Calculated properties

Formula  Symmetry  Theory  G$_{Hill}$ [GPa]  Aggregate Young's modulus Y (VRH) [GPa]  Elastic constant C$_{11}$ [GPa]  Elastic constant C$_{12}$ [GPa]  Elastic constant C$_{13}$ [GPa]  Elastic constant C$_{33}$ [GPa]
AlGaP$_2$  P3m1  MACE-MPA-0 (machine-learned potential)  43.67  112.3  147.2  64.49  44.57  186.1